Computed values

r²SCAN run on BaCu2SnGe (P4/nmm) finished: field gradient Vzz (Ba) = 3.59 ×10²¹ V/m², field gradient's asymmetry (Ba) = 0.00, quadrupole coupling size (Ba) = 20.5 MHz, highest NQR line (Ba) = 10.2 MHz, field gradient Vzz (Sn) = -18.7 ×10²¹ V/m², field gradient's asymmetry (Sn) = 0.00
r²SCAN+rVV10 shifted to the HSE06 gap run on C16H15AgClN3 (P-1) finished: onset of direct absorption at 1 per μm = 3.53 eV, calculated onset above band gap = 0.02 eV, onset of direct absorption at 10 per μm = 3.96 eV, direct absorption at 589 nm = 0.00 per μm, efficiency of an ideal solar cell 0.5 μm thick by direct absorption = 0.7 %
HSE06 run on Ac5Ru2O12 (C2/m) finished: calculated least direct gap = 1.77 eV
r²SCAN run on Fe3Mo (P4/mmm) finished: site moments (Mo) = -0.41 μB
r²SCAN+rVV10 shifted to the HSE06 gap run on C9H8Cl3NO2 (P-1) finished: refractive index at long wavelengths = 1.77, electronic permittivity = 3.15, refractive index at 589 nm = 1.82, birefringence at long wavelengths = 0.341, birefringence at 589 nm = 0.393, Abbe number = 23
r²SCAN run on Nb2RhGa (Pmmm) finished: states at the Fermi level per eV per atom of its element (Nb 4d) = 0.73, states at the Fermi level per eV per atom of its element (Rh 4d) = 0.36, states at the Fermi level per eV per atom of its element (Ga 4s) = 0.052, states at the Fermi level per eV per atom of its element (Ga 4p) = 0.18
r²SCAN run on Bi11O20P (P1) finished: formation energy = -1.35 eV/atom
r²SCAN run on CuNbPt2 (Pmmn) finished: resistivity times mean free path along worst axis = 16.0 ×10⁻¹⁶ Ω m²
r²SCAN+rVV10 run on HfTe8Tl3Y3 (R-3m) finished: energy above hull = 26 meV/atom, cohesive energy = 4.29 eV/atom, density = 6.54 g/cm³, formation energy with spin-orbit coupling = -1.131 eV/atom
r²SCAN+rVV10 run on Ba3Bi4Pt4 (P-1) finished: mean Bader charge (Ba) = 1.32 e, mean Bader charge (Pt) = -0.98 e, mean Bader charge (Bi) = -0.02 e
HSE06 run on C21H15NO8 (P1) finished: calculated least direct gap = 3.71 eV, calculated band gap with spin-orbit coupling = 3.60 eV
r²SCAN+rVV10 run on C17H16Cl3N3O (P-1) finished: field gradient Vzz (O) = 24.6 ×10²¹ V/m², field gradient's asymmetry (O) = 0.49, quadrupole coupling size (O) = 15.2 MHz, highest NQR line (O) = 4.38 MHz
r²SCAN+rVV10 shifted to the HSE06 gap run on orthorhombic tin selenide (Pnma) finished: refractive index at 589 nm (along a) = 5.21, refractive index at 589 nm (along b) = 5.38, refractive index at 589 nm (along c) = 4.69; vs experimental value: refractive index 3.595 (extrapolated to infinite wavelength), refractive index 3.8 (at 589 nm)
r²SCAN run on IrMgO6Ta (P4_2nm), 193Ir Mössbauer parameters finished: isomer shift against Ir metal (Ir) = -0.21 mm/s
r²SCAN run on La3MgAl2 (P-3m1) (remark: metallic, and in good metals electrons carry most of the heat) finished: bulk over shear modulus = 1.60, longitudinal sound speed = 4.13 km/s, transverse sound speed = 2.41 km/s, mean sound speed = 2.67 km/s, Debye temperature = 260 K, minimum lattice thermal conductivity = 0.53 W/(m K)
r²SCAN+rVV10 run on C11H15ClN4 (P2_1) finished: elastic constant (C44) = 3.7 GPa, elastic constant (C55) = 2.8 GPa, elastic constant (C66) = 6.4 GPa, elastic constant (C15) = 0.3 GPa, elastic constant (C25) = 0.4 GPa, elastic constant (C35) = 1.0 GPa
r²SCAN run on Mg2Ni3Sn (P6_3/mmc) finished: unscreened plasma energy of free electrons = 3.41 eV, least unscreened plasma energy over polarisations = 3.03 eV, lowest plasmon = 14.80 eV, plasmonic quality −ε1/ε2 at 633 nm = 0.58, sunlight absorbed by an opaque piece = 37 %, daylight through a 10 nm film = 35 %
r²SCAN with spin–orbit coupling run on B2Mn3Zr (P6/mmm) finished: spin magnetisation = 0.99 T
HSE06 run on ScGa2MoO6 (C2/c) finished: calculated band gap = 2.76 eV
r²SCAN run on F7In2Zn2 (C2/m) finished: reflectance (450 nm) = 13 %, reflectance (550 nm) = 8 %, reflectance (633 nm) = 8 %, reflectance (650 nm) = 9 %
r²SCAN run on MgNi11 (C2/m) finished: electrons per atom (filled shells, Ni 3d) = 8.8, band centre from the Fermi level (filled shells, Ni 3d) = -2.23 eV
r²SCAN run on ordered LaMg0.5Zn1.5Cu2 (P-4m2) finished: plasma frequency = 4.43 eV, rms Fermi velocity = 4.50 ×10⁵ m/s, resistivity times mean free path = 12.1 ×10⁻¹⁶ Ω m², lowest plasma frequency = 3.82 eV, highest plasma frequency = 4.71 eV, resistivity times mean free path along best axis = 10.6 ×10⁻¹⁶ Ω m²
r²SCAN run on As2Co6MgP2 (Amm2) finished: electrons per atom (filled shells, P 3p) = 3.8, band centre from the Fermi level (filled shells, P 3p) = -5.63 eV
r²SCAN run on Y2Ni3Rh (R-3m) finished: volume = 15.7 Å³/atom
r²SCAN run on Nb8RhTa2 (C2/m) finished: reflectance (450 nm) = 57 %, reflectance (550 nm) = 62 %, reflectance (633 nm) = 67 %, reflectance (650 nm) = 68 %
r²SCAN shifted to the HSE06 gap run on anhydrite (CaSO4) (Cmcm) finished: refractive index at 589 nm (along a) = 1.62, refractive index at 589 nm (along b) = 1.66, refractive index at 589 nm (along c) = 1.62; vs experimental value: refractive index 1.569 (orthorhombic, single value listed), refractive index 1.569 (anhydrite, at 589 nm)
r²SCAN shifted to the HSE06 gap run on BiO6TaTi (P-31c) finished: refractive index at long wavelengths = 2.31, electronic permittivity = 5.35, refractive index at 589 nm = 2.41, birefringence at long wavelengths = 0.048, birefringence at 589 nm = 0.045, Abbe number = 18
r²SCAN+U run on MnMoO6W (Pc) finished: mean Bader basin volume (Mn) = 9.5 Å³, mean Bader basin volume (W) = 8.6 Å³, mean Bader basin volume (Mo) = 10.6 Å³, mean Bader basin volume (O) = 12.6 Å³
r²SCAN+U run on Mn7O12Sm (Im-3) finished: states at the Fermi level per eV per atom of its element (Sm 5d) = 0.016, states at the Fermi level per eV per atom of its element (Mn 3d) = 0.22, states at the Fermi level per eV per atom of its element (O 2p) = 0.10
HSE06 run on Mg2Ni2O6Rh (C2/m) finished: sizes of the largest moments within atomic spheres (Ni) = 1.67 μB, sizes of the largest moments within atomic spheres (Rh) = 0.61 μB
r²SCAN+rVV10 run on C4H4ILiO5 (P2_1/c) finished: mean Bader basin volume (Li) = 3.1 Å³, mean Bader basin volume (H) = 2.8 Å³, mean Bader basin volume (C) = 8.0 Å³, mean Bader basin volume (O) = 18.0 Å³, mean Bader basin volume (I) = 43.8 Å³
r²SCAN run on Ca3Ce2N6Zr (C2/m) finished: mean Bader charge (Ca) = 1.45 e, mean Bader charge (Ce) = 1.98 e, mean Bader charge (Zr) = 2.29 e, mean Bader charge (N) = -1.77 e